Calculated properties

With HSE06, we obtain for the point defect K_Al in normal spinel magnesium aluminium oxide a r_min(K–O), charge state q = -1 of 2.26 Å, a K off-site displacement, q = -1 of 0.12 Å, a r_min(K–O), charge state q = -2 of 2.33 Å and a K off-site displacement, q = -2 of 0.01 Å.